Computed values

- ZrPtPd$_2$Si$_4$ (Pm, monoclinic), external pressure of 8 GPa: PBEsol (remark: doubtful) unit-cell edge length a 4.774 Å
- SrFeCO$_2$ (P4/mmm, tetragonal), -3% [001] uniaxial strain: revTPSS DOS within ~0.2 eV of E$_F$ 0.313 states/eV per atom, DOS spin polarization near E$_F$ -1.86 %, max. atomic spin moment m$_s$ 1.970 μB
- MoFeB$_2$ (Pmc2$_1$, orthorhombic), (100) in-plane biaxial strain of +2%, no out-of-plane cell relaxation: PBEsol net spin moment 0.38 Bohr magnetons per atom
- ordered Hf$_{0.5}$Ti$_{0.5}$N (Pmmn, orthorhombic), ε$_{biax}$ = -1% in the (001) plane: PBE DOS within ~0.2 eV of E$_F$ 0.368 states/eV per atom, strain energy E$_s$ 3.618 meV atom⁻¹, mean biaxial stress (tension positive) -5.489 GPa
- Fe$_3$CoNi (R3m, rhombohedral): PBEsol unit-cell edge length a 2.457 Å, unit-cell parameter c 30.52 Å, ρ 8.906 g/cc, average distance from each atom to its closest neighbor 2.451 Å, min. Co–1NN distance 2.441 Å, maximum distance from Co to its first-shell neighbors 2.481 Å
- zinc blende InP: MS2 E − E$_{WZ}$ -5.31 meV atom⁻¹
- Mn$_6$FeCu (Pm$\bar{3}$, cubic): PET-OMat-S (machine-learned potential) (remark: without LO-TO splitting) top zone-centre optical mode 290 1/cm
- HgZn$_7$S$_6$Te$_2$ (P3m1, trigonal): SevenNet-0 (machine-learned potential) mean atomic volume 23.3 Å^3/atom